Simulation summary

Au2S [Pn-3m], at 4 GPa
functional: GW (G0W0@PBEsol)
calculated smallest valence-to-conduction band gap at the same k-point: 2.569 eV

In₂TeMoO₈ [Cmmm]
functional: PBEsol+DMFT
calculated energy gap: 0.00 eV

Bi₂ScAlO₆ [R3]
functional: LDA
electron effective mass m*: 0.52 mₑ

pyrochlore Ca₂Ta₂O₇, at 7.5 GPa
functional: r²SCAN
cell parameter a: 10.29 Å
crystallographic density Dx: 6.764 g cm⁻³
mean nearest-neighbour distance: 2.030 Å
minimum first-shell distance around Ca: 2.227 Å
longest center-to-vertex distance in the Ca coordination polyhedron: 2.227 Å
dilatation ΔV/V: -4.156 %
experiment: Ca2Ta2O7 (pyrochlore, Fd-3m) at ambient pressure: a = 10.42 Å

CrCuTe₄ [P2/m], +1.5% isotropic strain within the (100) plane
functional: PBEsol+DMFT
max. long-lived d moment (PM state): 3.432 μB
largest instantaneous d-shell magnetic moment: 3.640 μB

21R-SiC [R3m], +3.6% uniaxial strain along [1-100]
functional: DSH
calculated smallest valence-to-conduction band gap at the same k-point: 4.067 eV
experiment: unstrained SiC (3C, F-43m): smallest direct gap 6.0 eV (298 K)

Fr₂CuAgTiSe₄ [C222]
functional: r²SCAN
electron effective mass m*: 1.02 mₑ

Ga₃AlP₂Bi₂ [Amm2]
functional: r²SCAN
lowest zone-center optical phonon frequency (negative if imaginary): 32.99 cm⁻¹
mean κ_lat (T = 300 K): 13.03 W/(m K)
isotopically pure lattice thermal conductivity κ_pure at 300 K, averaged over x, y and z: 13.13 W/(m K)

BaPdSb [P-6m2]
functional: PBEsol
remark: doubtful: two programs disagree under PBEsol
ρ(300 K): 34.9 μΩ-cm

Sc4Ni3PtSb4 [P-43m]
functional: HSE06
remark: doubtful: the gap is so narrow that the bands may be crossed or inverted
calculated energy gap: 0.11 eV

PdAg₄Sn [C2/m]
functional: BEEF-vdW
E_form: -0.08 eV atom⁻¹

MgCd₂S₂Se [I4̄m2]
functional: EV93
calculated energy gap: 2.09 eV